Simulation summary

With r2SCAN+rVV10 on rescaled r2SCAN geometries, we obtain for F at a vacancy trap on the B sublattice of hafnium boride (HfB₂) (#191) (remark: not checked against measurements) a log10 of the vacancies per host atom needed to trap half of the F (100 °C) of -44.5, a log10 of the vacancies per host atom needed to trap half of the F (400 °C) of -24.9 and a log10 of the vacancies per host atom needed to trap half of the F (800 °C) of -15.8.